crystal  theory  remark  0 K bond dissociation energy [eV]
the gas-phase dissociation CoClBr2 → CoBr2 + Cl  ωB97M-V//ωB97X-D3(BJ)  not checked against measurements  1.65
dissociation of gaseous IrO into Ir and O atoms  ωB97M-V//ωB97X-D3(BJ)  not checked against measurements; includes a large, rough spin-orbit shift; a ground state's spin is unsure  4.54
the gas-phase dissociation SiEt(OMe)2 → Si(OMe)2 + C2H5  ωB97M-V//ωB97X-D3(BJ)  not checked against measurements  1.37
gas-phase dissociation BCl2(NHMe) → BCl(NHMe) + Cl  B2GP-PLYP-D3(BJ)//ωB97X-D3(BJ)  not checked against measurements  5.12
the gas-phase dissociation Fe(CO)4(SMe2) → Fe(CO)4 + Me2S  PBE0-D3(BJ)//ωB97X-D3(BJ)  not checked against measurements; the double hybrid and the other functionals disagree; a ground state's spin is unsure  1.18
gas-phase dissociation SeCl(NHMe) → SeCl + NHMe  B2GP-PLYP-D3(BJ)//ωB97X-D3(BJ)  not checked against measurements  2.48
Cl atom loss from gaseous GeCl(NH2)3 to form Ge(NH2)3  B2GP-PLYP-D3(BJ)//ωB97X-D3(BJ)  not checked against measurements  4.24
gas-phase dissociation BMe(OH) → B(OH) + CH3  ωB97M-V//ωB97X-D3(BJ)  not checked against measurements  2.28
gas-phase dissociation SiEt(NMe2)2 → SiEt(NMe2) + NMe2  ωB97M-V//ωB97X-D3(BJ)  not checked against measurements  2.13
the gas-phase dissociation TeOF2 → TeOF + F  PBE0-D3(BJ)//ωB97X-D3(BJ)  not checked against measurements  3.96
Cl atom loss from gaseous In(SiCl3)Cl2 to form In(SiCl3)Cl  ωB97M-V//ωB97X-D3(BJ)  not checked against measurements  3.83
the gas-phase dissociation CoCl2(NH3) → CoCl(NH3) + Cl  r2SCAN-D4//ωB97X-D3(BJ)  not checked against measurements  3.64
H atom loss from gaseous Ti(O)H to form TiO  ωB97M-V//ωB97X-D3(BJ)  not checked against measurements  2.66
Cl atom loss from gaseous AlCl(NH3) to form Al(NH3)  B2GP-PLYP-D3(BJ)//ωB97X-D3(BJ)  not checked against measurements; a structure keeps a stray imaginary mode  5.11
gas-phase dissociation MoCpF2 → MoCpF + F  PBE0-D3(BJ)//ωB97X-D3(BJ)  not checked against measurements; a ground state's spin is unsure  4.74
O atom loss from gaseous MnOF to form MnF  r2SCAN-D4//ωB97X-D3(BJ)  not checked against measurements  4.28